DFT results

We ran r²SCAN+rVV10 on the (331) facet of Li-Rh-Al compound LiRhAl₂ in No. 225 and found that its work function is 4.0 eV.